With DFT (r2SCAN), we obtain for monoclinic PtPb2F8 (C2/m, monoclinic) a mean Bader charge (Pb) of 1.67 e, a mean Bader charge (Pt) of 2.04 e and a mean Bader charge (F) of -0.67 e.
Calculations on hexagonal In3Pt2Gd3 (P-62m, hexagonal) with DFT (r2SCAN) yield a volume of 23.8 Å³ per atom.
Calculations on orthorhombic In2AgMgSr (Imm2, orthorhombic) with DFT (r2SCAN) yield an electrons per atom (filled shells, Ag 4d) of 9.8, a band centre from the Fermi level (filled shells, Ag 4d) of -5.12 eV, an electrons per atom (filled shells, In 5s) of 1.4, a band centre from the Fermi level (filled shells, In 5s) of -5.47 eV, an electrons per atom (filled shells, In 5p) of 2.8 and a band centre from the Fermi level (filled shells, In 5p) of -2.13 eV.
With DFT (r2SCAN), we obtain for orthorhombic Al4ZnSr3O10 (Pca21, orthorhombic) a hole mass (along c) of 4.1 m_e and a hole mass (along b) of 18 m_e.
Calculations on monoclinic AgCu3 (C2/m, monoclinic) with DFT (r2SCAN) yield a mean interband ε2 from 800 to 2500 nm of 5.3.
Calculations on orthorhombic HfMg (Pmmn, orthorhombic) with DFT (r2SCAN) yield a mean Bader basin volume (Mg) of 12.8 Å³ and a mean Bader basin volume (Hf) of 30.8 Å³.
With DFT (r2SCAN), we obtain for tetragonal Y3La5 (P4/mmm, tetragonal) a resistivity times mean free path along worst axis of 99.2 ×10⁻¹⁶ Ω m².
Calculations on tetragonal SnTiO4 (I41md, tetragonal) with r2SCAN with spin–orbit coupling yield a valence spin splitting of 0.00 meV and a conduction spin splitting of 0.00 meV.